| Formula | Space group | System | Functional | Remark | Result |
|---|---|---|---|---|---|
| a vacancy of Sn beside a vacancy of S in free-standing monolayer 1T-SnS2 | - | - | dielectric-dependent range-separated hybrid r2SCAN | a further charge may be stable | preferred charge state when the Fermi level lies at the middle of the band gap 0.00 e; largest stable q (signed) 2 e; q_min (stable charge states) -2 e |
| gaseous SiCl(OSiH3) | - | name: chloro(siloxo)silicon | binary-encounter-Bethe (BEB) theory on Hartree-Fock orbitals with an ωB97M-V threshold | not checked against measurements | electron-impact ionisation rate coefficient for Maxwellian electrons at kT = 2 eV 2.5e-16 m³/s; electron-impact ionisation rate coefficient for Maxwellian electrons at kT = 3 eV 2.2e-15 m³/s; electron-impact ionisation rate coefficient for Maxwellian electrons at kT = 5 eV 1.5e-14 m³/s; electron-impact ionisation rate coefficient for Maxwellian electrons at kT = 10 eV 7.9e-14 m³/s |
| amorphous In-Ga-Zn oxide (In:Ga:Zn = 1:2:1) | - | O atom (neighbours Ga at 1.85 Å (which has 4 O), Ga at 1.88 Å (4 O), Zn at 2.05 Å (5 O); 2.89 Å from the defect) at an O vacancy holding one H (charge 0; as H on metal; the missing O was bonded to 1 In and 2 Ga; nearest metals In at 1.7 Å, Ga at 1.8 Å, In at 2.7 Å, Ga at 2.8 Å and Ga at 3.3 Å) | LAK on r2SCAN geometries | a learned potential made the glass; it may ionize in a larger cell; this form is never the stable one in HSE06 | site-projected s spin magnetisation (PAW sphere) 0.011 electrons; p-orbital spin population in the atom's PAW sphere 0.062 electrons |
| aq. HO₂⁻ oxidation of SiH(GeH₃)(SiH₃)-GeH₃ (Si-Ge bond, cluster model for SiGe) | - | with 3 extra water molecules treated explicitly, 1 mol L⁻¹ etchant, oxidation via a multistep mechanism | PBE0-D3(BJ)/SMD//B3LYP-D4 | this method missed its lab check; ωB97M-V's barriers for Ge and SiGe are far above those from measured etch rates | Gibbs free energy barrier at 25 °C (largest rise from the reactants or any preceding minimum) 47.4 kJ mol⁻¹; log10(k_Eyring/s⁻¹) per bond at 25 °C with 1 mol/L etchant 4.5 |
| AlBrCl₂/Al₃Sc(111) with mixed Al/Sc termination | - | - | RPBE//rev-vdW-DF2 | the same calculation in rev-vdW-DF2 missed its lab check | surface binding energy of the adsorbate, Eb (negative if bound) -1.03 eV; energy of formation from Al(s), HBr(g), HCl(g) and H₂(g) -3.93 eV |
| single gas-phase pair of neutral As and Se atoms | - | lowest electronic state found, relative to the separated-atom limit | scalar-relativistic Hartree-Fock | not checked against measurements | interaction energy ΔE_int at 2 Å -0.553 eV |
| hydroxylated (1̄11) surface of monoclinic HfO₂ with 2.3 terminal and 2.3 bridging OH groups per nm² | - | surface Hf atom (bonded to 6 O, and to O of the adsorbate; 2.0 Å below the adsorbate-free surface's top heavy atom) beside intact adsorbed acetone, areal coverage of 0.76 per square nanometer | HSE06 ΔSCF on r2SCAN+rVV10 geometries | its lab check passed, but had no case like this; a bond of the surface opens; less sure for a transition metal in a compound | ΔBE(Hf 4f7/2) vs. the substrate peak -0.01 eV |
| Pd | Fm3̄m | S bound to a monovacancy, S coordinated by 8 Pd, vacancy formation energy included, S referenced to gas-phase S₂ | PBEsol on rescaled r2SCAN geometries | not checked against measurements; run without spin, though r2SCAN would give the crystal moments | heat of solution without zero-point correction -0.86 eV; impurity solution energy after r2SCAN zero-point correction -0.85 eV |
| H-terminated Si₀.₅Ge₀.₅(100)-(2×1) surface with one H per dimer atom | - | etch step (*Ge)(*GeH)(*Si)SiH + HF(g) → (*Ge)(*Si)SiHF + *GeH2 (HF breaking the Si-Ge dimer bond), site with one Si atom initially bonded to one H (1.49 Å), one Si (2.36 Å) and two Ge (2.40, 2.45 Å), 1.22 nm² surface cell | r2SCAN+rVV10 | one random arrangement of the alloy | Si-F distance of the newly formed bond in the product 1.61 Å; Ge-H distance of the newly formed bond in the product 1.53 Å |
| amorphous InGaZnO₄ quenched at 3 K/ps | - | O atom (bonded to 1 In, 1 Ga and 1 Zn; 3.28 Å from the defect) at an O vacancy holding one H (charge +1; as H on metal; the missing O was bonded to 2 In, 1 Ga and 1 Zn; nearest metals In at 2.1 Å, Zn at 2.2 Å, Ga at 2.2 Å, In at 2.8 Å and Ga at 3.3 Å) | DFT (r2SCAN) | not checked against measurements; a learned potential made the glass; includes a lasting rearrangement of the glass; without the cell's charged background, about 0.2 eV higher per unit of positive charge; with the core hole its sign may differ | initial-state contribution to the O 1s binding energy shift from the average over O atoms in the defect-free film -0.38 eV; initial-state contribution to the O 1s binding energy shift, referenced to the same atom with no defect present -0.13 eV |
| Rh_2 cluster on the clean Ta-terminated θ-TaN(0001) surface | - | lowest total energy among the structures sampled, no cluster-surface reaction | RPBE | the same calculation in r2SCAN+rVV10 missed its lab check | binding energy per atom relative to isolated adatoms (positive = bound) -0.11 eV; detachment energy of one atom to an isolated adatom -0.23 eV; formation energy per metal atom (reference: bulk metal) -1.11 eV; binding energy per atom relative to free atoms (positive = bound) 6.09 eV |
| rutile O₂Sn | P4₂/mnm | Sn-site Li (Li_Sn), N_defect = 1e20 cm^-3, charge state -3, free-carrier scattering omitted | r2SCAN + T-matrix and Boltzmann transport | this method missed its lab check on dopants that give free carriers; the defect's scattering is probably a little low | in-plane (⊥ c) lattice thermal conductivity at 300 K 27.2 W/mK; lattice thermal conductivity along the c axis at 300 K 36.6 W/mK |